First-principles data

## hydroxylated monoclinic HfO2(-111), with 2.3 terminal OH and 2.3 bridging OH per nm², Hf atom (in C12H30HfN3; bonded to 3 N and C, and to 2 O of the surface) of the adsorbed product of the step O-H* + Hf(NEt2)4 → O-Hf(NEt2)3* + HNEt2, coverage 0.76 per nm²
PBEsol ΔSCF on r2SCAN+rVV10 geometries results
remark: its lab check passed, but had no case like this; its calibration, in a metal, may not carry over; the product may have lower forms; less sure for a transition metal in a compound
Hf 4f7/2 XPS binding energy referred to the vacuum level of the surface before adsorption and calibrated to a single measured peak: 20.34 eV

## α-cristobalite SiO2 (101) with silanol number αOH = 4.9 nm⁻² (single silanols), Hf atom (in C8H21HfN2O2; bonded to O and 2 N, and to 2 O of the surface) of the adsorbed product of the step O-Hf(NEtMe)3* + glycol → O-Hf(NEtMe)2(OCH2CH2OH)* + HNEtMe (earlier: Hf(NEtMe)4 binds at O-H and loses NEtMe as HNEtMe), coverage = 0.61/nm2
r2SCAN ΔSCF on r2SCAN+rVV10 geometries results
remark: its lab check passed, but had no case like this; its calibration, in a metal, may not carry over; the product may have lower forms; less sure for a transition metal in a compound
Hf 4f7/2 XPS binding energy referred to the vacuum level of the surface before adsorption and calibrated to a single measured peak: 21.39 eV